First-principles data

AcCuSb2 (I4/mmm, #139) by GGA-PBEsol -> density 8.61 g/cm³, states at Fermi level 0.31 per eV per atom
MgIrO4 (P21/c, #14) by r²SCAN -> density 7.18 g/cm³, energy above competing phases 53 meV/atom, cohesive energy 4.82 eV/atom, states at Fermi level 0.10 per eV per atom
Al3SbAs2 (Imm2, #44) by r²SCAN+rVV10 -> density 3.95 g/cm³, energy above competing phases 22 meV/atom, cohesive energy 3.82 eV/atom
Ti14W4B4C17 (R-3m, #166) by GGA-PBEsol -> density 7.28 g/cm³, energy above competing phases 91 meV/atom, states at Fermi level 0.15 per eV per atom
Ti2Fe3Si (P63/mmc, #194) by r²SCAN -> density 6.25 g/cm³, energy above competing phases -46 meV/atom, cohesive energy 5.16 eV/atom, states at Fermi level 0.36 per eV per atom
Ti8Re2Os7Si2 (I4/mmm) by r²SCAN -> density 13.02 g/cm³, energy above competing phases 14 meV/atom, cohesive energy 7.01 eV/atom, states at Fermi level 0.13 per eV per atom
Cu2Au3Al12Si (C2/m, #12) by r²SCAN -> density 5.73 g/cm³, energy above competing phases 16 meV/atom, cohesive energy 3.95 eV/atom, states at Fermi level 0.22 per eV per atom
Mg3Ga8Al2Sn3P16 (Pmn21, #31) by r²SCAN -> density 3.63 g/cm³, energy above competing phases 27 meV/atom, cohesive energy 3.58 eV/atom
Li2AcInSe4 (Ama2, #40) by r²SCAN -> density 5.36 g/cm³, energy above competing phases 43 meV/atom, cohesive energy 3.90 eV/atom
Ca4HfN4 (P-1, #2) by r²SCAN -> density 4.35 g/cm³, energy above competing phases -10 meV/atom, cohesive energy 5.13 eV/atom
BiHf15O32 (P1, #1) by r²SCAN -> density 10.05 g/cm³, energy above competing phases 19 meV/atom, cohesive energy 7.54 eV/atom
Ta3Ni4Be2Si2 (Immm) by r²SCAN -> density 10.53 g/cm³, energy above competing phases 125 meV/atom, cohesive energy 5.86 eV/atom, states at Fermi level 0.39 per eV per atom
Sr3Ru3O13 (P-1, #2) by r²SCAN -> density 4.85 g/cm³, energy above competing phases 21 meV/atom, cohesive energy 4.92 eV/atom, states at Fermi level 0.27 per eV per atom
CrRh2Ir4 (C2/m, #12) by r²SCAN -> density 17.56 g/cm³, cohesive energy 6.22 eV/atom, states at Fermi level 0.901 per eV per atom
(NH4)3CsSn4F12 (R3, #146) by r²SCAN -> density 3.28 g/cm³, cohesive energy 3.70 eV/atom
Hf2Zr7InC8Sb (P3m1, #156) by r²SCAN -> density 7.88 g/cm³, energy above competing phases 24 meV/atom, cohesive energy 7.17 eV/atom, states at Fermi level 0.25 per eV per atom
BiO(NO3) (Pcca) by optB86b-vdW -> density 6.30 g/cm³, energy above competing phases -33 meV/atom [measured: BiO(NO3) (phase not stated): density = 4.93 g/cm³ (298 K)]
Zn2GaF7 (P-1, #2) by r²SCAN -> density 4.88 g/cm³, cohesive energy 3.89 eV/atom
Sc2ZrN (P63/mmc, #194) by r²SCAN -> density 4.55 g/cm³, energy above competing phases 75 meV/atom, cohesive energy 5.67 eV/atom, states at Fermi level 0.54 per eV per atom
RbY2BiTe2 (P-3m1, #164) by r²SCAN+rVV10 -> density 5.77 g/cm³, cohesive energy 4.33 eV/atom
Cu2ZnSnTe3Se (Cm, #8) by r²SCAN+rVV10 -> density 5.99 g/cm³, energy above competing phases 42 meV/atom, cohesive energy 3.24 eV/atom, states at Fermi level 0.02 per eV per atom
GeV2O6 (C2/m, #12) by r²SCAN+U -> density 4.93 g/cm³
CsCdGa3Sn4Te4 (P-3m1, #164) by r²SCAN+rVV10 -> density 4.96 g/cm³, energy above competing phases 65 meV/atom, cohesive energy 3.03 eV/atom
MgZnTe2 (R3m, #160) by r²SCAN+rVV10 -> density 4.66 g/cm³, energy above competing phases 24 meV/atom, cohesive energy 2.88 eV/atom
Pd18P23S13 (P1) by r²SCAN -> density 5.16 g/cm³, energy above competing phases 26 meV/atom, cohesive energy 4.00 eV/atom, states at Fermi level 0.15 per eV per atom
CsY5Ni4Bi4Te2 (P3m1, #156) by r²SCAN+rVV10 -> density 7.50 g/cm³, cohesive energy 4.56 eV/atom
CdSb32O47 (P1, #1) by r²SCANh -> density 5.57 g/cm³
CeZr3C2N2 (P63mc) by r²SCAN -> density 7.17 g/cm³, energy above competing phases 59 meV/atom, cohesive energy 7.12 eV/atom, states at Fermi level 0.33 per eV per atom
Li4Sc3Zr7Ir8Cu3Sn6Sb4 (Pm, #6) by r²SCAN -> density 9.55 g/cm³, cohesive energy 5.30 eV/atom
K2PdTe2 (Immm, #71) by r²SCAN+rVV10 -> density 4.57 g/cm³, energy above competing phases -33 meV/atom, cohesive energy 3.18 eV/atom